DFT results

[r2SCAN] GaMg₃Ba₂Ge₄ (P-4m2): absorption cross section per unit volume of a small sphere in water from 400 to 700 nm = 12 μm²/μm³, absorption cross section per unit volume of a small sphere in water from 700 to 1350 nm = 7.3 μm²/μm³
[r2SCAN] Hf2Ni2Cu (P4/mbm): mean atomic volume = 15.2 Å3/atom